Computed values

- In8P3As2Sb3 (space group Cm, #8), S_P (site 1 of 3), 1 in 9: DFT-HSE06 computed gap between filled and empty levels 0.000 eV
- V3Ga2InC3Ge3, freestanding sheet: DFT-PBEsol (remark: doubtful) work function 4.1 eV
- intermetallic FePdPt3 (space group Cm, #8): DFT-r2SCAN Poisson's ratio (Hill average) 0.358, longitudinal speed of sound in a polycrystal 4.404 km/s, transverse speed of sound in a polycrystal 2.070 km/s, elastic Debye temperature 282.8 K
- HfVGa (space group P4/nmm): r²SCAN-L computed band gap 0.0 eV
- intermetallic Mo3Ir (space group Pm-3n, #223), Sc_Ir, 1 in 8: GAM (remark: doubtful: it includes the strain energy of another functional's geometry) substitution energy 1.2 eV
- SrCuSb (strontium copper antimonide) (space group P63/mmc, #194), (11-20) surface plane, 4.5 Å film: DFT-r2SCAN mean distance to the nearest neighbour 2.679 Å, distance between the film's outermost nuclei 2.501 Å, shortest distance between two atoms 2.498 Å
- Ag3PSe4 (space group Pmn21, #31), Bi_Se (site 1 of 3), 1 in 16: N12 (remark: doubtful: it includes the strain energy of another functional's geometry) substitution energy 1.2 eV
- Ni17Si (space group P-6m2), far pair: DFT-r2SCAN (remark: doubtful: it includes the strain energy of another functional's geometry) interaction energy of the pair (negative for attraction) -0.077 eV
- intermetallic CaMg2Au2 (space group P2/m, #10), Pd_Au, 1 in 12: PET-OMat-S (machine-learned potential) substitution energy 0.1 eV
- PtPdTe3S, Cu substituting for Pt in a sheet, 1 in 4: DFT (LDA) substitution energy 1.2 eV
- intermetallic FeIr5 (space group Cm, #8), (010) surface plane, 6.8 Å film: HSE12s (remark: doubtful) work function 4.6 eV
- intermetallic ZrTi2Pt9 (space group P4/mmm, #123), Ta_Ti, 1 in 4: DFT-PBEsol substitution energy 1.1 eV
- Sc2InAlN4 (scandium indium aluminum nitride) (space group Pmm2, #25), C_N (site 1 of 8), 6.25% C: Hartree-Fock (remark: doubtful: a hybrid seldom loses a moment, so this one has probably kept a false state from its start) net spin moment of the cell 0.000 μB, largest spin moment on one atom 0.001 μB
- intermetallic Pd5Sn (space group C2/m, #12), (100) surface plane, 16.5 Å film: DFT-r2SCAN computed band gap 0.0 eV
- Zn2MgS2Se (space group P3m1, #156), neutral V_Zn (site 2 of 4), 48-atom cell: TASK computed widest gap near the Fermi level 3.539 eV, computed gap between filled and empty levels 0.000 eV
- FrYO2 (francium yttrium oxide) (space group P63/mmc, #194), (11-20) surface plane, 8.9 Å film: DFT-HSE06 computed band gap 2.4 eV